First-principles data

1. Li2MgB2 (P-6m2): isotropic Eliashberg theory in r2SCAN superconducting temperature by isotropic Eliashberg theory 1.7 K
2. Lu2SnSe4 (Fd-3m): HSE computed least direct gap 1.77 eV
3. CuGaGe2P4 (Pmm2): HSE volume 19.5 Å³/atom
4. Li2GeI4 (Fmm2): r²SCAN volume 32.2 Å³/atom
5. LiMgGa3As4 (P-43m): HSE06+D3 computed least direct gap 1.33 eV, density 4.74 g/cm³
6. BaMgBi2 (I4/mmm): r2SCAN+rVV10 energy of formation -0.82 eV/atom
7. Rb2SeI2Cl4 (I4/m): DD-RSH-CAM with spin-orbit coupling computed band gap 2.55 eV
8. Th2Re3Tc (P63/mmc): anisotropic Eliashberg theory in PBEsol superconducting temperature by anisotropic Eliashberg theory 2.1 K
9. CuAu-ordered CuGaTe2: r²SCAN volume 27.3 Å³/atom
10. KBiTi2O6 (P3): HSE net moment 0.00 μB/atom
11. RbTlI2 (P4/mmm): HSE computed band gap 2.63 eV
12. LiV2O5F (Cm): r2SCAN+rVV10 (remark: without LO-TO splitting) top optical phonon 1024 cm-1